DFT results

When TiCoRhCu (space group #47) is calculated with DFT (r2SCAN), the ħω_p is 3.72 eV, the root-mean-square Fermi velocity is 4.34 ×10⁵ m/s, the product of electrical resistivity ρ and carrier mean free path λ is 16.6 ×10⁻¹⁶ Ω m², the lowest plasma frequency ω<sub>p</sub> is 2.89 eV, the ω<sub>p</sub>,max is 4.20 eV and the electrical resistivity times electron mean free path (ρ·λ) for transport along the best axis is 12.8 ×10⁻¹⁶ Ω m².
We ran r2SCAN+rVV10 on C15H12N2O (space group P21) and found that its ΔE<sub>f</sub> is -0.05 eV per atom.